Calculated properties

C on N's site in BeGeN2 [Pna21] (site 4a at 0.09 0.63 0.39, in equilibrium with the phases into which the crystal would decompose) was studied in r2SCAN with HSE06 band edges, where its formation energy with Fermi level at valence band top (charge +1) equals 2.87 eV, its formation energy with Fermi level at valence band top (charge 0) equals 3.23 eV and its formation energy with Fermi level at valence band top (charge -1) equals 4.82 eV.